First-principles data

HoS (space group Fm-3m), (100) surface by r2SCAN => E_vac − E_F 2.28 eV
molybdenum nitride Mo2N (space group Cmcm), (110) slab by r2SCAN => E_vac − E_F 4.67 eV; vs experiment: Mo2N (phase not stated): work function = 5.33 eV
Ba5NiBi3 intermetallic (space group P6_3/mcm), (11-22) slab by r2SCAN => E_vac − E_F 3.01 eV
nickel germanide NiGe2 (space group Pnnm), (010) slab, nonmagnetic calculation by r2SCAN => E_vac − E_F 4.48 eV
Nb3Au2 (space group I4/mmm), (112) surface by r2SCAN+rVV10 => E_vac − E_F 4.41 eV
palladium zirconium nitride PdZr2N3 (space group P2_1/m), (10-2) slab by r2SCAN => E_vac − E_F 4.56 eV
NbMn (space group Pm-3m), (111) surface, no spin by r2SCAN => E_vac − E_F 3.74 eV
copper nickel silicide Cu2NiSi (space group P2_1/m), (201) slab, nonmagnetic calculation by r2SCAN => E_vac − E_F 4.88 eV
MoAs2Se (space group P-1), (001) slab by r2SCAN => E_vac − E_F 4.63 eV
SnTe5 (space group P2/m), (010) surface by r2SCAN+rVV10 => E_vac − E_F 4.56 eV
NiRhBi4 (space group P2/m), (110) surface, no spin by r2SCAN+rVV10 => E_vac − E_F 4.43 eV
cesium carbide CsC8 (space group P6/mmm), (0001) slab by r2SCAN+rVV10 => E_vac − E_F 2.12 eV